The reaction Si-N + NH3 → Si-NH2 + H-N of one molecule with one Si-N bond in hydrogenated amorphous silicon carbonitride (SiCN:H) with 39% H (modelled as Si36N22C28H54) (at one 1.79 Å bond picked for a low product, with the attacked Si bonded to 4 N, and the leaving N to 3 Si at angles of 112° and 127° to the bond) was studied in r²SCAN+rVV10 (remark: not checked against measurements; the glass is a bond-switching model), where its ΔE(free molecule + empty glass → pre-reaction complex) equals -0.43 eV.